Calculated properties

Mg3Sn3S5Se [P3m1, trigonal]
functional: PET-OMAD-S (machine-learned potential)
remark: without LO-TO splitting
highest optical phonon frequency at Γ: 323 cm⁻¹

TiBr3, freestanding sheet, under an in-plane biaxial strain of +1.5%
functional: MS2
magnetic moment per atom: 0.25 Bohr magnetons per atom

Ti2CuZnSi4 [P-4m2, tetragonal], biaxial ε_∥ = +2.4%, (110) plane
functional: DFT (PBEsol)
mean density of states in a window of roughly ±0.2 eV centred on E_F: 0.201 states/eV per atom
energy relative to the unstrained structure: 14.44 meV/atom
mean in-plane stress σ_∥ (positive = tensile): 6.868 GPa

O1-NiO2 [P-3m1]
functional: DFT (r2SCAN)
calculated minimum direct band gap: 1.372 eV

C11b NbSi2, biaxial ε_∥ = +1%, (001) plane
functional: DFT (r2SCAN)
remark: without LO-TO splitting
highest optical phonon frequency at Γ: 337 cm⁻¹

MoS2, freestanding sheet, at the lattice parameters of MoSe2
functional: DFT (PBE)
CBM depth below vacuum: 4.90 eV

ordered Ge0.375Si0.625 [P3m1, trigonal]
functional: PBE0
calculated minimum direct band gap: 2.035 eV

InGaAsSb [P3m1], +3% shear strain between [0001] and [1-100]
functional: HSEsol
calculated minimum direct band gap: 0.345 eV

AlGa3Sb4 [P3m1], at 4 GPa
functional: r2SCAN0
calculated minimum direct band gap: 1.823 eV

Sr2HfTiO6 [Amm2, orthorhombic], biaxially strained by +1.5% in the (001) plane, cell otherwise fixed
functional: DFT (PBE)
remark: doubtful
directionally averaged hole effective mass (harmonic mean): 1.396 m0

GaB3P4 [P-43m, cubic]
functional: SCAN
directionally averaged hole effective mass (harmonic mean): 0.252 m0
shear modulus (VRH average): 120.1 GPa
VRH-averaged elastic modulus E: 274.0 GPa
C11: 253.0 GPa
C12: 63.97 GPa

NbMo [Cmmm], at 16 GPa
functional: DFT (PBE)
length of lattice vector a: 3.158 angstrom
b: 4.485 angstrom
c-axis lattice parameter: 4.441 angstrom
density: 9.970 g/cm3
mean nearest-neighbor separation: 2.725 angstrom
distance from niobium to the closest atom in its first coordination shell: 2.725 angstrom